Formula & System & Theory & Remark & Result \\
\hline
an adlayer of atomic F on N/Ti-terminated TiN(100) & 1.07 nm² cell & r2SCAN+rVV10//rev-vdW-DF2 & not checked against measurements; the surface itself rearranges; at best metastable in rev-vdW-DF2; may be far too high, as forms that rebuild the surface were set aside & mean formation energy per adsorbate at 16.8 per nm², against F2(g) -3.66 eV \\
fluorinated wurtzite ZnO(10-10), with 11.9 F per nm² & surface O atom (bonded to H and 2 Zn; 1.7 Å below the adsorbate-free surface's top heavy atom) beside reacted HCOOH (split into CHO2 (on Zn) and H (on O)), adsorbed at an areal density of 0.75/nm² & HSE06 ΔSCF on r2SCAN+rVV10 geometries & its lab check passed, but had no case like this; the surface is metastable, as it has a lower form; other products may be lower & O 1s binding energy (referenced to the vacuum level of the adsorbate-free surface, calibrated to one measured line) 539.17 eV; ΔE_B(O 1s) relative to the substrate line 1.92 eV \\
gaseous SiH(NSi2H6)⁻ & doublet, anion of: (disilylamido)hydridosilicon & ωB97X-D3(BJ) & - & q_Hirshfeld(central Si) -0.31 e; partial charge (Hirshfeld) of the lone H on central Si -0.14 e; Hirshfeld charge on the disilylamido ligand -0.55 e; Hirshfeld spin population on the central Si atom 0.80; Hirshfeld spin population on the terminal H atom bonded to the central Si 0.04; Hirshfeld spin population on the disilylamido ligand 0.16 \\
perovskite SrTiO3 with 2 Ta substituting for Ti and 1 Sr vacancy per 8 formula units & most stable arrangement identified, P2 cell fully relaxed at 0 GPa & r2SCAN+rVV10 & not checked against measurements & maximum displacement of oxygen atoms from their ideal sites 0.33 Å \\